Simulation summary

| Crystal | Case | Theory | Remark | Energy of the product minus that of the free molecule plus the empty glass [eV] |
|---|---|---|---|---|
| amorphous Al2O3 | reaction Al-O + H2 → Al-H + H-O of one molecule with one Al-O bond, at one 1.79 Å bond picked as typical, with the attacked Al bonded to 5 O, and the leaving O to 3 Al at angles of 121° and 129° to the bond | r²SCAN on r²SCAN+rVV10 geometries | the same calculation in r2SCAN+rVV10 missed its lab check on reaction energies; a learned potential made the glass; other bonds change too; the search is unsure in glasses with a metal; the attacked bond doesn't fully break | 2.10 |